## InGaZnO₄ (amorphous, low density, 5.24 g/cm³), O atom (bonded to 1 In and 2 Zn; 3.42 Å from the defect) at an O vacancy (charge +2; the missing O was bonded to 2 In and 2 Zn; nearest metals Zn at 2.3 Å, In at 2.5 Å, Zn at 3.1 Å, Ga at 3.3 Å and In at 3.3 Å)
r2SCAN results
remark: such values missed their lab check; a learned potential made the glass
quadrupole coupling C_Q of ¹⁷O: 5.44 MHz
field-gradient asymmetry η: 0.08